Compound & Symmetry & Method & Hyperbolic window width ΔE [eV] & C* (CIE L*C*h) & Lightness L* & a* (+ red, − green) & Yellowness (b*) & Minimum plasma energy over polarizations [eV] \\
\hline
AuVTi2 & P42/mmc & r²SCAN+rVV10 & 0.00 & 8 & 82 & 1 & 8 & 1.78 \\
Ga2CuMg & Cmcm & r2SCAN & 0.00 & 4 & 85 & -1 & -4 & 5.81 \\